Hf3ZnGa3 (space group C2/m) by WC => density of states within about 0.4 eV of the Fermi level 0.502 states/eV per atom
Cs2ZrSe3 (cesium zirconium selenide) (space group #63), Nb on the Zr site (Nb_{Zr}), 1/4 substitution by HISS => calculated widest gap near the Fermi level 2.020 eV, calculated gap between filled and empty levels 2.020 eV, net spin moment of the cell 1 μB, largest spin moment on one atom 0.717 μB
Y6Ge2As3Se (space group #2), neutral As-on-Ge antisite (As_{Ge}), cell size N_atoms = 36 by r²SCAN => density of states within about 0.4 eV of the Fermi level 0.287 states/eV per atom
CaLaCuTe3 (calcium lanthanum copper telluride) (space group #11), (010) slab, 8.6 Å slab by DFT-LDA => ionization potential 4.8 eV
RbK3Au2Sb2 (space group Pm), neutral Rb vacancy, 32-atom cell, from the pure elements by GGA-PBEsol => formation energy 1.5 eV
Mn2Ag2AlS6 (manganese silver aluminum sulfide), film with its surfaces parallel to the (010) planes, film thickness ~10 Å, plane indexed on the ordered lattice, Se replacing the outermost S atoms by GGA-PBEsol => largest spin moment on one atom 2.488 μB
Zr4InGeN2 (space group #187), neutral Ge-on-In antisite (Ge_{In}), cell size N_atoms = 32 by GGA-PBEsol => density of states within about 0.4 eV of the Fermi level 0.438 states/eV per atom
Au4Hf2ZrSn4 (space group I-42m), neutral Au interstitial, 33-atom cell by r²SCAN (remark: doubtful: the result may have an error that comes from the set-up or the analysis) => largest shift of a host atom 2.670 Å
Pd5Au2Ag intermetallic (space group #55), neutral vacancy on the Pd sublattice (V_{Pd}) (site 2 of 3), 32 atoms per supercell, pure elements as reference by PET-OMat-S (machine-learned potential) => formation energy 1.1 eV
MoRu3Al2 intermetallic (space group #123), Zn on the Al site (Zn_{Al}), 1/8 substitution by GGA-PBEsol => density of states within about 0.4 eV of the Fermi level 0.681 states/eV per atom
Rh3Ga (space group Pm-3m) by r²SCAN+SOC => density of states within about 0.2 eV of the Fermi level 1.021 states/eV per atom, mean Fermi velocity 2.998 10⁵ m/s
YNi4As2 (yttrium nickel arsenide) (space group #136) by r²SCAN => density of states within about 0.4 eV of the Fermi level 0.739 states/eV per atom
Ti3Ru intermetallic (space group #225), (110) slab, 8.8 Å slab by r²SCAN => surface energy 2.1 J/m²
AgTaCl6 (silver tantalum chloride) (space group #148), neutral native Cl interstitial (Cl_{i}), cell size N_atoms = 32 by r²SCAN => calculated widest gap near the Fermi level 1.419 eV, calculated gap between filled and empty levels 0.290 eV
In3GaAl4N2P6 (space group Cm) by HSE => calculated band gap 0.0 eV
Zr3AlN (zirconium aluminum nitride) (space group #63), Hf on the Zr site (Hf_{Zr}) (14-fold site), 1/18 substitution by r²SCAN => substitution energy 0.1 eV
hcp metallic silver, Pd on a lattice site (Pd_{Ag}), 1/36 substitution by HSE (remark: doubtful) => substitution energy -0.3 eV
Ba2Au3AgGa4 intermetallic (space group #21), La on the Ba site (La_{Ba}), 1/6 substitution by r²SCAN => substitution energy -0.5 eV
Ti2RuZn intermetallic (space group #123), neutral interstitial H atom (H_{i}), 32 atoms per supercell, pure elements as reference by OFR2 (remark: doubtful: it includes the strain energy of another functional's geometry) => formation energy 0.1 eV
TiGeO4 (space group C2/m), (110) surface, 7.0 Å film by r²SCAN+D3(BJ) => electron affinity 4.7 eV
ruthenium(VI) oxide (RuO3) (space group #182), (11-20) slab, 9.4 Å slab by HSE (remark: doubtful: it includes the strain energy of another functional's geometry) => surface energy 0.2 J/m²
Mn3Co4Ga (space group I4/mmm), (100) surface, 4.0 Å film by GGA-PBEsol => density of states within about 0.2 eV of the Fermi level 1.499 states/eV per atom, spin polarisation near the Fermi level -25.48 %, largest spin moment on one atom 3.520 μB
CaZnSbH (space group #166), Te on the Sb site (Te_{Sb}), 1/8 substitution by GGA-PBEsol => substitution energy 0.0 eV
MnPt2Al (space group P4/mmm) by PBEsol+DMFT (remark: not the ground state) => largest lasting moment of a d shell in the paramagnet 3.875 μB, largest instantaneous moment of a d shell 3.977 μB